LiBeAlO3 in R3m by r2SCAN => formation energy -2.94 eV/atom
SbSiTe3 in R-3, No. 148 by HSE06+D3 => formation energy -0.12 eV/atom
Co2Ga3 in P-3m1 by r2SCAN (remark: the magnetic order is undecided) => largest atomic moment 0.71 μB, magnetisation 0.23 T, size of the spin polarisation at Fermi level 43 %, lead of parallel spins over the best other order 1 meV per magnetic atom
Mn2Si in P63/mmc by r2SCAN => ratio of the second-greatest to the greatest of the three principal plasma energies 1, share of sunlight that a flat surface absorbs 44 %, transmittance of daylight through a film 10 nm thick 27 %, plasmonic quality −ε1/ε2 at 633 nm 0.01, reflectance at 633 nm 52 %, contrast of the reflectance between polarisations at 633 nm 3 points
LiAlC in F-43m, No. 216 by GW (G₀W₀@r2SCAN) => theoretical band gap 1.87 eV
ScBC in P63/mmc, No. 194, (11-24) slab by r2SCAN => surface energy 1.98 J/m2
Zr5N4 in I4/m, No. 87 by r2SCAN => magnetic moment 0.00 μB/atom
NiAs-type PtSn in P63/mmc by Meep, on r2SCAN => contrast of the mask's dense lines 93.3 %, mask's difference in best focus between two pitches 9.3 nm
Y2NiGeO6 in P21/c, No. 14 by r2SCAN+U => density 6.15 g/cm³, energy above competing phases 0 meV/atom
NaIO3 in Pnma, No. 62 by r2SCAN => magnetic moment 0.00 μB/atom
AlGe8Sb in Pmn21, No. 31, wavelength: 940, thickness: 800, diameter: 10, bias: 2.8, gap: HSE06, bands: hse06 by HSE06, with r2SCAN's spin-orbit correction => theoretical band gap in the photodiode 0.65 eV
Pd3TiO8 in Pm, No. 6 by HSE06 => theoretical band gap 2.53 eV
DyZnGa in P63mc by phonons alone in r2SCAN, at 300 K => mean free path of electrons at 300 K 27.6 nm
KVCl6 in C2/c, No. 15 by r2SCAN => shear modulus 6 GPa, Young's modulus 17 GPa
CaBe2N2 in I4/mcm, No. 140 by TASK => theoretical band gap 3.65 eV
Ga4As3N in P-43m, No. 215, (110) slab by r2SCAN => surface energy 0.53 J/m2
CaMnSiS4 in I222, No. 23 by r2SCAN => magnetic moment 0.00 μB/atom
Y2Cu2Ge3 in Cmcm, No. 63 by r2SCAN => magnetic moment 0.00 μB/atom
As2TeSe2 in C2/m, No. 12 by AMSET (on HSE06's bands) => mobility of electrons in the photodiode 179.5 cm²/(V s), mobility of holes in the photodiode 51.7 cm²/(V s)
CrTc2C2 in P63/mmc, No. 194, (20-23) slab, nonmagnetic calculation by PBEsol => surface energy 3.55 J/m2
Na2GeS3 in Cmc21, No. 36 by G0W0 with spin-orbit coupling => theoretical band gap 4.45 eV
YSc2ON2 in P3m1 by r2SCAN => bulk modulus 184 GPa
pyrite-type SnN2, (201) slab by r2SCAN => surface energy 1.89 J/m2
Rb3KLi2Fe2F12 in R3m, No. 160 by r2SCAN => formation energy -2.97 eV/atom
WTe5 in Cmcm, No. 63, (013) slab by r2SCAN+rVV10 => surface energy 0.18 J/m2
thortveitite-type Mg2As2O7 by a calculation of effective masses (r2SCAN on HSE06's structure, without spin-orbit coupling) => distance from the electrons' edge to the other spin's 0.00 eV, electrons' distance to the next band at their edge 3.61 eV, holes' least distance to the next band, among the states near their edge 0.10 eV, hole mass in the lightest direction 1.18 mₑ, hole mass in the heaviest direction 4.58 mₑ, distance from the holes' edge to the other spin's 0.00 eV
ordered Hg0.5Zn0.5Se in I-42d, No. 122 by r2SCAN => formation energy -0.55 eV/atom
GaRh3O6 in Pc, No. 7, temperature: 300 by r2SCAN => lattice thermal conductivity along c at 300 K by the Boltzmann equation in r2SCAN 27.28 W/(m K)
CuInSeS in I212121 by r2SCAN => volume 22.8 Å³/atom
La2AsI2 in R-3m, No. 166 by vdW-DF3-opt2 => magnetic moment 0.00 μB/atom
YN in P63/mmc, No. 194, temperature: 300 by Boltzmann equation in PET-MAD, on a structure that the potential relaxed and DFT didn't => share of the lattice thermal conductivity that is tunnelling between modes at 300 K by the Boltzmann equation in a learned potential 0.20 %, share of the heat-carrying phonons' scattering that is by four-phonon collisions at 300 K by the Boltzmann equation in a learned potential 4.3 %, free path beyond which half of the heat is carried at 300 K by the Boltzmann equation in a learned potential 176.2 nm, lattice thermal conductivity along a at 300 K by the Boltzmann equation in a learned potential 40.46 W/(m K), lattice thermal conductivity along b at 300 K by the Boltzmann equation in a learned potential 40.46 W/(m K), lattice thermal conductivity along c at 300 K by the Boltzmann equation in a learned potential 80.36 W/(m K)
HfO2 in I4/m by PBE0 => electronic permittivity 3.28, lowest optical vibration at Γ 57 cm⁻¹, highest vibration at Γ, with the longitudinal shift 768 cm⁻¹ [experiment: HfO2 (phase not stated): electronic permittivity = 4 (refractive index squared)]